Simulation summary

Task: estimate the r²SCAN result for a pair of substitutional manganese (replacing copper) and interstitial nitrogen atoms in CuAl2 intermetallic (space group I4/mcm) (θ phase, supercell of 96 sites, pair separation 3.87 Å, 1 common host neighbour, N coordinated by 4 Al) (remark: not checked against measurements; the functionals find different magnetic states; may not be converged with the k-mesh).
Answer: binding energy of the complex (positive if association is favoured) 0.028 eV

Q: What does r2SCAN+rVV10 give for Pt single atom on free-standing 1L 1H-MoS2 with an opposite-face S divacancy at minimum separation, at 4% biaxial tensile strain (remark: this method missed its lab check)?
A: The adsorption energy at the most stable site, relative to the isolated atom (positive = bound) is 6.03 eV, the most favorable site energy measured from bulk platinum is 0.08 eV and the most favourable site energy, adatom on the perfect sheet taken as zero is -2.63 eV.

Task: estimate the RPBE on rescaled r2SCAN geometries result for the C-O pair (interstitial C and interstitial O) in Rh (space group Fm-3m) (108-site supercell, 3.33 Å apart, sharing 1 host neighbour, C beside 6 Rh, O beside 4 Rh) (remark: not checked against measurements; may not be converged with the cell's size).
Answer: binding energy of the complex (positive if association is favoured) -0.131 eV

Task: estimate the RPBE on rescaled r2SCAN geometries result for a pair of substitutional copper (replacing molybdenum) and interstitial nitrogen atoms in Mo (space group Im-3m) (108-atom host supercell) (remark: not checked against measurements; the interaction reaches far, so further shells and periodic images may matter).
Answer: binding energy of the lowest-energy configuration found (positive = attractive) 0.629 eV

Task: estimate the RPBE on rescaled r2SCAN geometries result for Ru on one Ir site paired with O displaced from the center of a second, vacant Ir site in Ir (space group Fm-3m) (108-site supercell, pair separation 1.97 Å, lattice-site separation 2.72 Å, 2 common host neighbors, O coordinated by 2 Ir) (remark: the same calculation in r2SCAN missed its lab check on indium's pairs in Cu and Ag; may include binding to the vacancy beside O).
Answer: binding energy of the complex (positive if association is favoured) 0.217 eV

Q: What does RPBE on r2SCAN+rVV10 geometries give for single Ga atom on freestanding pristine monolayer 1T-PtSe2 (remark: the same calculation in r2SCAN+rVV10 missed its lab check; may not be converged; at its deepest site the atom has taken the place of one Pt, which it pushed off)?
A: The adsorption energy at the most stable site, relative to the isolated atom (positive = bound) is 1.93 eV.

Q: What does RPBE on r2SCAN+rVV10 geometries give for Pb/1H-MoSe2 free-standing monolayer with a four-Se vacancy cluster made of two adjacent empty columns (one Pb atom) (remark: the same calculation in r2SCAN+rVV10 missed its lab check)?
A: The adsorption energy at the most stable site, relative to the isolated atom (positive = bound) is 2.77 eV, the transition-state energy for penetration relative to the free atom is -0.47 eV, the most favourable site energy, adatom on the perfect sheet taken as zero is -2.22 eV and the energy relative to an adatom on the pristine sheet at the transition state for passing through is 0.08 eV.

Q: What does RPBE on rescaled r2SCAN geometries give for the substitutional Al-Al pair on Si sites in nickel silicide NiSi (space group Pnma) (isostructural with MnP, 96 sites per supercell, pair at 3.85 Å with a nominal site separation of 3.80 Å, coordination shells sharing 2 host atoms) (remark: not checked against measurements)?
A: The binding energy of the complex (positive if association is favoured) is -0.036 eV.

Task: estimate the PBEsol on rescaled r2SCAN geometries result for a pair of substitutional tantalum (replacing ruthenium) and interstitial oxygen atoms in Ru (space group P6_3/mmc) (96-site supercell, pair distance 1.94 Å, no shared host neighbors, O coordinated to 3 Ru) (remark: not checked against measurements).
Answer: binding energy of the complex (positive if association is favoured) 0.572 eV

Task: estimate the rev-vdW-DF2 on r2SCAN+rVV10 geometries result for one H atom on free-standing monolayer h-BN with a four-atom hole (one N and its three neighbours) whose 6 rim atoms each carry one H (remark: barely checked against measurements).
Answer: adsorption energy at the most favorable site (isolated-atom reference, positive if exothermic) 0.11 eV, formation energy at the deepest site with ½ H2 as reference 2.31 eV and energy of the most stable site referenced to the pristine-sheet adatom -0.03 eV

Q: What does HSE06+rVV10 on r2SCAN+rVV10 geometries give for one Zr atom on free-standing monolayer 1T-PtSe2 with one Pt vacancy (remark: the same calculation in r2SCAN+rVV10 missed its lab check; may not be converged; the atom pulls one of the sheet's from its place; a much deeper state that heals the lattice may be missing)?
A: The adsorption energy at the most stable site, relative to the isolated atom (positive = bound) is 12.82 eV and the most favourable site energy, adatom on the perfect sheet taken as zero is -9.24 eV.

Q: What does r²SCAN give for Cu on one Ni site paired with O displaced from the center of a second, vacant Ni site in NiAl intermetallic (space group Pm-3m) (CsCl-type structure, 108-site supercell, pair separation 3.30 Å, lattice-site separation 4.05 Å, 2 shared host neighbors, O coordinated by 4 Al and 1 Ni) (remark: not checked against measurements; may include binding to the vacancy beside O)?
A: The binding energy of the complex (positive if association is favoured) is -0.030 eV.

Task: estimate the HSE06-D3(BJ) on r2SCAN+rVV10 geometries result for one F atom on free-standing graphene with a six-atom hole (one ring) whose 6 rim atoms each carry one F (remark: barely checked against measurements).
Answer: adsorption energy at the most favorable site (isolated-atom reference, positive if exothermic) 2.39 eV, formation energy at the deepest site with ½ F2 as reference -1.64 eV and energy of the most stable site referenced to the pristine-sheet adatom -1.15 eV

Q: What does r²SCAN give for a pair of substitutional nickel (replacing copper) and interstitial nitrogen atoms in Cu (space group Fm-3m) (108-site cell, d_pair = 4.04 Å, 1 host neighbor in common, CN(N–Cu) = 6) (remark: not checked against measurements)?
A: The binding energy of the complex (positive if association is favoured) is -0.007 eV.

Q: What does r2SCAN+rVV10 give for one V atom on free-standing monolayer 1H-WSe2 with O in place of one Se of the upper face (remark: this method missed its lab check; a lower state that displaces an atom of the sheet isn't counted)?
A: The adsorption energy at the most stable site, relative to the isolated atom (positive = bound) is 2.11 eV, the most favorable site energy measured from bulk vanadium is 2.80 eV and the most favourable site energy, adatom on the perfect sheet taken as zero is -0.56 eV.

Q: What does r2SCAN+rVV10 give for isolated Ca atom on substrate-free 1H-WSe2 single layer with a same-side Se vacancy pair on nearest-neighbour sites of the upper face (remark: this method missed its lab check)?
A: The adsorption energy at the most stable site, relative to the isolated atom (positive = bound) is 3.53 eV, the transition-state energy for penetration relative to the free atom is 1.57 eV, the most favorable site energy measured from bulk calcium is -1.30 eV, the energy of the penetration transition state referenced to bulk Ca is 3.80 eV, the most favourable site energy, adatom on the perfect sheet taken as zero is -2.56 eV and the energy relative to an adatom on the pristine sheet at the transition state for passing through is 2.54 eV.